DFT results

Compound  Symmetry  Case  Theory  Remark  Result
RuCp2 adsorbed on bare NiSi(010), in the setting Pnma, whose b is the shortest axis  -  coverage 0.89 per nm², intact  rev-vdW-DF2  not checked against measurements; may include a relaxation of the slab itself; the thin slab distorts; the surface is metastable, as it has a lower form; at best metastable, as a reacted form is lower in r2SCAN+rVV10  E$_{ad}$ (negative values indicate attraction to the surface) -0.68 eV
LaI$_{2}$ + I⁻ channel of DEA to gaseous LaI$_{3}$  -  -  ωB97M-V//ωB97X-D3(BJ)  not checked against measurements  minimum energy thermochemically required for the reaction at 0 K 0.97 eV
amorphous InGaZnO4  -  O atom (bonded to 2 Ga and 1 Zn; to 1 In, 1 Ga and 1 Zn without the defect; 2.76 Å from the defect) at interstitial H (charge -1; as a hydroxyl; nearest metals Zn at 2.3 Å, Ga at 2.3 Å, In at 2.6 Å, Ga at 2.7 Å and Ga at 3.2 Å)  LAK on r²SCAN geometries  such values missed their lab check; a learned potential made the glass; it may ionize in a larger cell; metals trap two of the electrons, and in HSE06 such forms are almost never as stable as charge +1; includes a lasting rearrangement of the glass  nuclear quadrupole coupling constant C_Q of ¹⁷O 4.41 MHz
the aqueous oxidation of the Si-Si bond of SiH2F-SiH3 (a cluster model of silicon) by HO2⁻  -  3 further explicit waters, etchant at 1 mol/L, an alternative to the lowest path found, multistep oxidation  r²SCAN-D4/SMD//B3LYP-D4  this method missed its lab check; rough, as a constrained structure stands in for a saddle  activation free energy at 25 °C (largest rise from the reactants or any earlier minimum) 17.6 kJ mol⁻¹
the gas-phase dissociative ionization e⁻ + Ni(PF3)4 → Ni(PF3)3⁺ + PF3 + 2 e⁻  -  -  PBE0-D3(BJ)//ωB97X-D3(BJ)  not checked against measurements; the double hybrid and the other functionals disagree  minimum energy thermochemically required for the reaction at 0 K 9.33 eV
amorphous HfO2 with 6.7 OH per nm²  -  reaction HCOOH → O2CH* + H* (by O-H scission), 1.19 nm² cell  r²SCAN+rVV10  one patch of a glass that a learned potential made; the saddle may be that of another motion  d$_{TS}$(H–O) of the bond formed in the reaction 1.45 Å; d$_{TS}$(O–Hf) of the bond formed in the reaction 3.50 Å; O–H separation at the saddle point for the bond that breaks 1.05 Å; lower bound for the imaginary normal-mode frequency of the first-order saddle point 26 1/cm
alpha-quartz SiO2  P3221  C on Si's site next to P on Si's site, charge 0, spin 1/2, about C1 symmetry, nucleus: O with 1 C at 1.35 Å and 1 Si at 1.61 Å, 1.35 Å from the atom with the most spin  HSE06  this charge is never the stable one  ¹⁷O principal hyperfine coupling constant (smallest in magnitude) -35.9 MHz; principal component of A(¹⁷O) with the second-largest magnitude -36.9 MHz; largest-magnitude principal value of the ¹⁷O hyperfine tensor -81.1 MHz; A$_{iso}$^core(¹⁷O) 9.89 MHz
pristine Ru(0001)  -  (ethylcyclopentadienyl)(pyrrolyl)ruthenium adsorbed on a full inhibitor layer of butanethiol (bound by BuSH → C4H9S* + ½ H2; 5.7 per nm²), 1.57 nm² cell  rev-vdW-DF2//r²SCAN+rVV10  not checked against measurements  molecular adsorption energy (negative if bound) -0.44 eV
splitting of adsorbed SiHCH3 into adsorbed SiCH3 and one hydrogen adatom on the silicon-terminated (10-11) plane of hexagonal MoSi2  -  -  harmonic transition-state theory on r²SCAN+rVV10//rev-vdW-DF2  the same calculation in rev-vdW-DF2 missed its lab check on barriers; no saddle was found on the path  log₁₀ of the forward rate constant k$_{f}$ (s⁻¹) at 200 °C 13.0; log₁₀ of the forward rate constant k$_{f}$ (s⁻¹) at 300 °C 13.1; log₁₀ of the forward rate constant k$_{f}$ (s⁻¹) at 400 °C 13.1; common logarithm of the rate constant of the back reaction in s⁻¹ per site, at 300 °C and unit coverages 8.0
dimerized Si$_{0.5}$Ge$_{0.5}$(100) with OH at the Si end and H at the Ge end of each dimer, on alternating sides of the row  -  etch step (*Ge)(*GeH)(*Si)Si(OH) + HBr(g) → (*Ge)(*GeH)SiBr(OH) + *SiH (HBr breaking the Si-Si back bond), at the Si that starts bonded to O at 1.66, Si at 2.36, Ge at 2.40 and Ge at 2.47 Å, whose 2.36 Å bond breaks, 1.22 nm² cell  HSE06-D3(BJ)//r²SCAN+rVV10 with a ωB97M-V cluster correction  not checked against measurements; one random arrangement of the alloy  reactant adsorption energy (negative if bound) -0.46 eV
bixbyite In$_{2}$O$_{3}$  No. 206  O self-interstitial ($\mathrm{O_{i}}$), net spin 1 μB at charge -1 and 0 μB at charge -2  DD-r²SCAN  one charge is never the lowest (negative U); the host also self-traps holes; from an extrapolated curve; such barriers missed their lab check, and real ones can be far lower  classical hole capture barrier at charge -2 from the configuration coordinate diagram 0.61 eV
dissociation of adsorbed SiHF$_{2}$ into SiF$_{2}$* and H* on Si-terminated CoSi$_{2}$(111)  -  -  harmonic transition-state theory on RPBE//rev-vdW-DF2  -  log₁₀ of the forward rate constant k$_{f}$ (s⁻¹) at 200 °C 9.0; log₁₀ of the forward rate constant k$_{f}$ (s⁻¹) at 300 °C 9.6; log₁₀ of the forward rate constant k$_{f}$ (s⁻¹) at 400 °C 10.0; common logarithm of the rate constant of the back reaction in s⁻¹ per site, at 300 °C and unit coverages 8.2
gaseous Ru(O)H⁺  -  triplet, cation of: hydridooxoruthenium  B2GP-PLYP-D3(BJ)//ωB97X-D3(BJ)  a ground state's spin is unsure  electronic energy difference E(quintet) − E(triplet) 0.38 eV
single Ir atom on freestanding h-BN monolayer with a 21.8° tilt grain boundary of pentagon-heptagon (5-7) pairs containing N-N bonds  -  -  RPBE on r²SCAN+rVV10 geometries  the same calculation in r2SCAN+rVV10 missed its lab check  binding energy at the most stable site, relative to the free atom (positive = bound) 2.04 eV; ΔE$_{min}$ (ref. adatom on pristine sheet) -1.81 eV
gaseous Co(acac)2⁺  -  quintet, cation of: bis(acetylacetonato)cobalt  r²SCAN-D4//ωB97X-D3(BJ)  the triplet is spin-contaminated, so the true gap may differ much  relative electronic energy of the triplet (quintet = 0) 0.71 eV
amorphous Al$_{2}$O$_{3}$ film surface with an areal OH density of 7.2/nm²  -  reaction O-H* + Hf(NO3)4 → O-Hf(NO3)3* + HNO3, 1.11 nm² cell, gas at 10 Pa  transition-state theory on rev-vdW-DF2//r²SCAN+rVV10  this method missed its lab check on sticking probabilities; one patch of a glass that a learned potential made; other bonds change too; the slab has a lower form  lg(k$_{rev}$/s⁻¹), T = 250 °C 10.6; log10 of the reaction probability at 250 °C 0.0